{"compound": "Co4Ga3Ge", "space_group": "#123", "method": "PBEsol+DMFT", "largest persistent d-electron local moment in the paramagnet [μB]": 0.308, "max. d-shell μ_inst [μB]": 1.381, "mass enhancement factor": 1.581}
{"compound": "stannite-type Cu2CoSiS4", "method": "PBEsol+DMFT", "remark": "not the ground state", "largest persistent d-electron local moment in the paramagnet [μB]": 2.812, "max. d-shell μ_inst [μB]": 2.858}
{"compound": "Cs3RbPd2Se4", "space_group": "#5", "method": "PBEsol+DMFT", "largest persistent d-electron local moment in the paramagnet [μB]": 0.000, "max. d-shell μ_inst [μB]": 0.771}
{"compound": "half-Heusler HfPdSn", "method": "PBEsol+DMFT", "largest persistent d-electron local moment in the paramagnet [μB]": 0.010, "max. d-shell μ_inst [μB]": 0.812}
{"compound": "NbIrAgAl", "space_group": "#216", "method": "PBEsol+DMFT", "largest persistent d-electron local moment in the paramagnet [μB]": 0.078, "max. d-shell μ_inst [μB]": 1.724, "mass enhancement factor": 1.082}
{"compound": "LaRhGe3", "space_group": "#42", "method": "PBEsol+DMFT", "largest persistent d-electron local moment in the paramagnet [μB]": 0.045, "max. d-shell μ_inst [μB]": 1.171, "mass enhancement factor": 1.022}
{"compound": "WTaMo4", "space_group": "#65", "method": "PBEsol+DMFT", "largest persistent d-electron local moment in the paramagnet [μB]": 0.050, "max. d-shell μ_inst [μB]": 1.735, "mass enhancement factor": 1.061}
{"compound": "MgNi2Ga", "space_group": "#123", "system": "in the unit cell of MgPd2Ga", "method": "PBEsol+DMFT", "largest persistent d-electron local moment in the paramagnet [μB]": 0.114, "max. d-shell μ_inst [μB]": 0.956, "mass enhancement factor": 1.474}
{"compound": "V3Mo2Pd", "space_group": "#123", "method": "PBEsol+DMFT", "largest persistent d-electron local moment in the paramagnet [μB]": 0.422, "max. d-shell μ_inst [μB]": 1.929, "mass enhancement factor": 1.322}
{"compound": "Cs2VI3F", "space_group": "#71", "system": "+2% strain applied along the [010] axis", "method": "PBEsol+DMFT", "largest persistent d-electron local moment in the paramagnet [μB]": 2.994, "max. d-shell μ_inst [μB]": 3.040}
{"compound": "ScRhPtZn", "space_group": "#216", "method": "PBEsol+DMFT", "largest persistent d-electron local moment in the paramagnet [μB]": 0.070, "max. d-shell μ_inst [μB]": 1.120, "mass enhancement factor": 1.052}
{"compound": "La2Co4Sb3As", "space_group": "#38", "method": "PBEsol+DMFT", "largest persistent d-electron local moment in the paramagnet [μB]": 0.507, "max. d-shell μ_inst [μB]": 1.421, "mass enhancement factor": 1.876}
{"compound": "V4GeSiN2", "space_group": "#187", "method": "PBEsol+DMFT", "largest persistent d-electron local moment in the paramagnet [μB]": 0.316, "max. d-shell μ_inst [μB]": 1.843, "mass enhancement factor": 1.325}
{"compound": "HfCo2Cu", "space_group": "#123", "system": "in the unit cell of HfRh2Cu", "method": "PBEsol+DMFT", "largest persistent d-electron local moment in the paramagnet [μB]": 0.453, "max. d-shell μ_inst [μB]": 1.474, "mass enhancement factor": 1.823}
{"compound": "L12 PtPd3", "space_group": "Pm-3m", "method": "PBEsol+DMFT", "largest persistent d-electron local moment in the paramagnet [μB]": 0.095, "max. d-shell μ_inst [μB]": 0.747, "mass enhancement factor": 1.125}
{"compound": "Ni5SbTe2", "space_group": "#139", "method": "PBEsol+DMFT", "largest persistent d-electron local moment in the paramagnet [μB]": 0.106, "max. d-shell μ_inst [μB]": 0.996, "mass enhancement factor": 1.465}
{"compound": "NbGa", "space_group": "#63", "method": "PBEsol+DMFT", "largest persistent d-electron local moment in the paramagnet [μB]": 0.031, "max. d-shell μ_inst [μB]": 1.735, "mass enhancement factor": 1.109}
{"compound": "Zr2FeRh", "space_group": "P4/mmm", "method": "PBEsol+DMFT", "largest persistent d-electron local moment in the paramagnet [μB]": 0.743, "max. d-shell μ_inst [μB]": 1.831, "mass enhancement factor": 1.754}
{"compound": "Rb2CuBr3Cl", "space_group": "#38", "system": "in the unit cell of Rb2AgBr3Cl", "method": "PBEsol+DMFT", "largest persistent d-electron local moment in the paramagnet [μB]": 0.066, "max. d-shell μ_inst [μB]": 0.365, "mass enhancement factor": 1.024}
{"compound": "FeRh2In", "space_group": "#166", "system": "under biaxial strain of -1% in the (0001) plane", "method": "PBEsol+DMFT", "remark": "not the ground state", "largest persistent d-electron local moment in the paramagnet [μB]": 3.041, "max. d-shell μ_inst [μB]": 3.155}
{"compound": "Sc2FeRu", "space_group": "#123", "method": "PBEsol+DMFT", "largest persistent d-electron local moment in the paramagnet [μB]": 1.105, "max. d-shell μ_inst [μB]": 1.954, "mass enhancement factor": 1.885}
{"compound": "niobium monotelluride", "space_group": "#187", "method": "PBEsol+DMFT", "largest persistent d-electron local moment in the paramagnet [μB]": 0.156, "max. d-shell μ_inst [μB]": 1.800, "mass enhancement factor": 1.162}
{"compound": "FeGaGe", "space_group": "#216", "method": "PBEsol+DMFT", "largest persistent d-electron local moment in the paramagnet [μB]": 0.644, "max. d-shell μ_inst [μB]": 1.798, "mass enhancement factor": 1.651}
{"compound": "CoIn", "space_group": "#221", "method": "PBEsol+DMFT", "largest persistent d-electron local moment in the paramagnet [μB]": 0.389, "max. d-shell μ_inst [μB]": 1.420, "mass enhancement factor": 1.876}
{"compound": "TiIrZnAl", "space_group": "#216", "method": "PBEsol+DMFT", "largest persistent d-electron local moment in the paramagnet [μB]": 0.000, "max. d-shell μ_inst [μB]": 1.616}
{"compound": "Co2Al2Si", "space_group": "#164", "system": "under uniaxial strain of +2% in the [0001] direction, other dimensions fixed", "method": "PBEsol+DMFT", "largest persistent d-electron local moment in the paramagnet [μB]": 0.121, "max. d-shell μ_inst [μB]": 1.320, "mass enhancement factor": 1.274}
{"compound": "L12 TaCo3", "space_group": "#221", "method": "PBEsol+DMFT", "largest persistent d-electron local moment in the paramagnet [μB]": 0.214, "max. d-shell μ_inst [μB]": 1.439, "mass enhancement factor": 1.480}
{"compound": "K2ScRuO6", "space_group": "#38", "system": "in the unit cell of K2TiRuO6", "method": "PBEsol+DMFT", "largest persistent d-electron local moment in the paramagnet [μB]": 0.318, "max. d-shell μ_inst [μB]": 1.679, "mass enhancement factor": 1.116}
{"compound": "RbMnSe2", "space_group": "#119", "method": "PBEsol+DMFT", "largest persistent d-electron local moment in the paramagnet [μB]": 3.937, "max. d-shell μ_inst [μB]": 4.077}
{"compound": "Sr2CuO3", "space_group": "Immm", "system": "+2% uniaxial strain along [001]", "method": "PBEsol+DMFT", "remark": "doubtful: the run may have ended in a false, metastable or unconverged electronic or spin state", "largest persistent d-electron local moment in the paramagnet [μB]": 0.172, "mass enhancement factor": 1.748}
{"compound": "FePdNi2B2", "space_group": "#42", "method": "PBEsol+DMFT", "remark": "not the ground state", "largest persistent d-electron local moment in the paramagnet [μB]": 1.432, "max. d-shell μ_inst [μB]": 2.173, "mass enhancement factor": 2.523}
{"compound": "Sr2CoO2Cl2", "space_group": "#139", "method": "PBEsol+DMFT", "largest persistent d-electron local moment in the paramagnet [μB]": 2.855, "max. d-shell μ_inst [μB]": 2.885}